Simulation summary

- SrLiTeF in P4/nmm: DFT-LDA effective mass of electrons 0.38 m0
- MgZn5S6 in C222, -1% uniaxial strain along [001]: HSE06 hybrid DFT effective mass of electrons 0.21 m0
- LiSnCl<sub>3</sub> in #6: DFT (PBEsol) effective mass of electrons 0.71 m0
- SnGeSSe in #6, +2.25% [100]/[001] shear strain: r²SCAN+rVV10 effective mass of electrons 0.31 m0